Calculated properties

We ran DFT-r2SCAN on La3 S1 Sb2(101̄0) surface [P3̄m1, no. 164] (15.3 Å thick film) and found that its density of states within about 0.2 eV of the Fermi energy is 0.389 states/eV per atom.

We ran r²SCAN+D3(BJ) on an isolated sheet of ordered Hf₀.₆Zr₀.₄S₀.₄Se₁.₆ [Cm, no. 8] (thickness of 2 layers) and found that its ⟨dNN⟩ is 2.621 Å, its vertical height h between the lowest and highest atoms is 9.412 Å and its mean interlayer spacing ⟨d⟩ is 6.179 Å.

When Co2 Ni1 Rh1 [P3m1, no. 156] is calculated with SevenNet-0 (machine-learned potential), the frequency of the lowest Γ-point optical mode (negative values denote imaginary frequencies) is 70.36 cm^-1.

When ordered BeZn₀.₇₅Cd₀.₂₅S₀.₅Te₁.₅ [Fmm2, no. 42] is calculated with PBE0 (remark: doubtful: it includes the strain energy of another functional's geometry), the formation energy referenced to the Pmm2 phases of Be₂Cd₂STe₃ and Be₂Zn₂STe₃ is 5.072 meV/atom.

We ran MACE-MPA-0 (machine-learned potential) on a neutral Pd vacancy (V(Pd)) in Ge1 Ni3 Pd1 Si3 [Pm, no. 6] (32-site supercell, all Δμ = 0 relative to the elemental phases) and found that its ΔEf is 1.87 eV.

We ran DFT-r2SCAN on C2 Ga2 Nb3 V1 [P3m1, no. 156] and found that its density of states within about 0.4 eV of the Fermi energy is 0.442 states/eV per atom.

When a neutral Pt vacancy (V(Pt)) in Cu1 Pt1 Sb1 [F4̄3m, no. 216] (24-site supercell, all Δμ = 0 relative to the elemental phases) is calculated with PET-OMAD-S (machine-learned potential), the ΔEf is 0.99 eV.

We ran EAM (force field) on Co8Al7W [Cmmm] (middle pair) and found that its energy change ΔE on forming the pair from isolated defects is 0.151 eV.

We ran DFT-PBEsol on the (100) surface of La3Ni2Ge2 [Immm] (6.4 Å film) and found that its calculated energy band gap is 0.00 eV.

When Mn on the Sc site (Mn(Sc)) in B1 ScS (sublattice concentration 1/16) is calculated with optB88-vdW (remark: doubtful: it includes the strain energy of another functional's geometry), the substitution energy E_sub is 2.83 eV.

We ran DFT-r2SCAN on Ti1 W2 [I4/mmm, no. 139] and found that its density of states within about 0.2 eV of the Fermi energy is 0.953 states/eV per atom and its average Fermi velocity is 4.364 10⁵ m/s.

When Cr1 Ta5 [C2/m, no. 12] is calculated with DFT-r2SCAN, the density of states within about 0.2 eV of the Fermi energy is 1.149 states/eV per atom.

When SiO2 [Ibam] is calculated with evGW0@r²SCAN, the calculated width of the largest electronic gap close to EF is 9.138 eV and the calculated gap between the highest occupied and lowest unoccupied levels is 9.138 eV. In experiments on SiO2 (phase not stated), the band gap is 9.0 eV (300 K).

When Mo2 N3 Zr1 [P6₃/mcm, no. 193] is calculated with PET-OMat-S (machine-learned potential), the bulk modulus B is 289 GPa.

When Fe8 Mn1 [I4/mmm, no. 139] is calculated with DFT-r2SCAN, the net magnetic moment μ is 2.12 Bohr magnetons per atom.

When N3 Y4(100) surface [I4/mmm, no. 139] (4.9 Å thick film) is calculated with DFT-HSE06 (remark: doubtful: it includes the strain energy of another functional's geometry), the surface energy γ is 0.96 J/m².

We ran DFT (LDA) on Al1 Ge2 Mg1 Y1 [P3m1, no. 156] and found that its density of states within about 0.4 eV of the Fermi energy is 0.179 states/eV per atom.

When a neutral N interstitial in NbMoPt14 [P4/mmm] (32-atom cell) is calculated with DFT-r2SCAN, the maximum host-atom displacement is 0.264 Å.

We ran DFT-PBEsol on ordered CaLaAg₄Si₃.₅Ge₀.₅ [Imma, no. 74] (well-separated dopants) and found that its density of states within about 0.4 eV of the Fermi energy is 0.278 states/eV per atom and its energy change ΔE on forming the pair from isolated defects is -0.001 eV.

When Ni3 Pt1(100) surface [I4/mmm, no. 139] (7.2 Å thick film) is calculated with DFT-r2SCAN, the net magnetic moment μ is 0.73 Bohr magnetons per atom.

When ordered CsMg₀.₅Cd₀.₅Sb₀.₅As₀.₅ [I2₁2₁2₁, no. 24] is calculated with DFT-PBEsol, the ΔEf is -0.53 eV/atom.

When a slab cut parallel to the (0001) plane of La (about 15 Å thick, with calcium in place of the outermost lanthanum) is calculated with DFT-PBEsol, the work function Φ is 3.08 eV.

When Co1 Ni4 Pd1 Pt2 Si4 [I4mm, no. 107] is calculated with DFT-r2SCAN, the calculated energy band gap is 0.00 eV.

We ran DFT-r2SCAN on Ir1 Sr1 Zn2 [R3̄m, no. 166] and found that its calculated energy band gap is 0.00 eV.